DFT results

CuNbTe2 in P21/m by r²SCAN+rVV10 => net moment 0.00 μB/atom